With DFT (PBE), we obtain for a neutral Mg vacancy in MgCd2ZnS4 [P3m1] (32-atom cell, from the pure elements) (remark: doubtful: it includes the strain energy of another functional's geometry) a formation energy E_f of 5.48 eV. Calculations on a neutral Li interstitial in GeSi7 [P-43m] (32-atom cell, Si-rich) with SevenNet-l3i5 (machine-learned potential) yield a formation energy E_f of 0.02 eV. With PET-OMat-S (machine-learned potential), we obtain for V_{La}× in tetragonal Ti2LaKO6 [P4/mmm] (40-atom supercell, referenced to the pure elements) a formation energy E_f of 12.13 eV. With PET-OMat-S (machine-learned potential), we obtain for Ge_{Te}× (next to 6 Ge) in trigonal ScGe2SbTe5 [P3m1] (36-atom supercell, referenced to the pure elements) (remark: doubtful: it includes the strain energy of another functional's geometry) a formation energy E_f of 1.33 eV. With DFT-LDA, we obtain for Li_{i}× in monoclinic AlIn5Sb6 [Pm] (24-atom supercell, referenced to the pure elements) (remark: doubtful) a formation energy E_f of -0.32 eV. Calculations on Sb_{Bi}× in trigonal GeBi2Sb2Te7 [P-3m1] (36-atom supercell, referenced to the pure elements) with DFT (PBEsol) (remark: doubtful: it includes the strain energy of another functional's geometry) yield a formation energy E_f of 0.28 eV. With SevenNet-0 (machine-learned potential), we obtain for Nb_{Ta}× in tetragonal NbTaMgO6 [P-421m] (36-atom supercell, referenced to the pure elements) a formation energy E_f of 1.22 eV. Calculations on Ga_{Al}× (site 2 of 2) in orthorhombic ordered Ga0.4Al0.6P0.6As0.4 [Imm2] (30-atom supercell, referenced to the pure elements) with SevenNet-0 (machine-learned potential) yield a formation energy E_f of 0.35 eV.